DFT results

formula	case	method	remark	result
NH2/NH-terminated amorphous Si3N4 (4.3 NH2/nm², 4.3 NH/nm²)	reaction [C2F3O2]* + Ru(tmm)(CO)3 → [C2F3O2]Ru(tmm)(CO)2* + CO (Ru(tmm)(CO)3 = tricarbonyl(trimethylenemethane)ruthenium) at a full inhibitor layer of CF3COOH (bound by CF3COOH + NH2* → C2O2F3* + NH3; 3.4 per nm²), 1.16 nm² supercell	r2SCAN+rVV10	not checked against measurements; its edge-sharing tetrahedra may be unusually reactive; one patch of a glass that a learned potential made; the slab has a lower form	ΔE_rxn (separated reactants → adsorbed products) 1.02 eV; ΔE_rxn (separated reactants → separated products) 1.20 eV
pristine CoSi2(111) terminated by a complete Si–Co–Si triple layer	F atom (bonded to Si of the surface) of reacted SiF4 (split into F3Si (on Co) and F (on Si)), coverage 0.91 × 10¹⁴ cm⁻²	r2SCAN ΔSCF on r2SCAN+rVV10 geometries	its lab check passed, but had no case like this; other products may be lower	F 1s core-level binding energy (CLBE, Fermi-level reference, aligned to one measured peak) 684.40 eV
amorphous HfO2 with 6.7 OH groups/nm²	Si atom (in Cl3Si; bonded to 3 Cl, and to O of the surface) of reacted SiCl4 (split into Cl3Si (on O) and Cl (on Hf)), coverage 0.84 × 10¹⁴ cm⁻²	HSE06 ΔSCF on r2SCAN+rVV10 geometries	its lab check passed, but had no case like this; one small patch, and a learned potential made the glass; other products may be lower	Si 2p3/2 core ionization energy (relative to the vacuum level of the surface with no adsorbate, calibrated using one experimental peak) 108.12 eV
Si(111), with one H on each top Si atom	etch step (*Si)3SiBr + HF(g) → (*Si)2SiBrF + *SiH (HF breaking the Si-Si back bond), 1.15 nm² cell	HSE06-D3(BJ)//r2SCAN+rVV10	not checked against measurements	ΔE_ads prior to reaction (< 0 when bound) -0.21 eV
zinc-blende SiGe	vacancy-P pair (v_Si–P_Ge), an ordered alloy, charge 0, spin 1/2, about Cs symmetry, nucleus: Si with 4 Ge at 2.40 to 2.41 Å, 6.1 Å from the atom with the most spin, mean of 2 alike	HSE06 hybrid DFT	-	∫(ρ↑ − ρ↓) dV over the atom's Voronoi cell 0.019 electrons; s-orbital spin population in the atom's PAW sphere 0.001 electrons; spin-up minus spin-down p occupation in the atom's PAW sphere 0.007 electrons
a-InGaZnO4 (low density, 5.24 g/cc)	O atom (bonded to 3 In and 1 Zn; 2.53 Å from the defect) at an O vacancy holding one H (charge +1; as H on metal; the missing O was bonded to 2 In and 2 Zn; nearest metals In at 2.0 Å, Zn at 2.2 Å, In at 2.2 Å, Zn at 2.3 Å and Ga at 3.4 Å)	HSE06 on r2SCAN geometries	such values missed their lab check; a learned potential made the glass	NQCC C_Q for ¹⁷O 2.33 MHz
a single Cu adatom on one layer of pseudomorphic Zn on Cu(100)	-	DFT (PBEsol)	the same calculation in r2SCAN+rVV10 missed its lab check on metal adatoms; the added element's arrangement is assumed	adsorption energy referenced to the isolated gas-phase atom (negative if bound) -3.199 eV
monoclinic (P21/c) ZrO2 with Lu on 6.25% of the cation sites and Nb on 6.25% of the cation sites	stress-free, one quasi-random Zr28Lu2Nb2O64 cell	DFT-LDA	not checked against measurements	minimum pseudocubic lattice parameter 5.082 angstrom; intermediate pseudocubic lattice constant 5.181 angstrom; maximum pseudocubic lattice parameter 5.236 angstrom